First-principles data

Al self-diffusion along the coincidence interface of Al(111) with N-terminated TiN(111), lattices matched 13:12 by surface cells, in-plane rotation 16.1°, TiN lattice strained to fit by -1.7% and -1.7%
functional: RPBE
remark: the same calculation in r2SCAN missed its lab check; an idealized interface; may depend on the cell's width; the clean interface may be only metastable
Al self-interstitial migration energy along [-101]: 0.14 eV
Al self-interstitial migration energy along [1-21]: 0.14 eV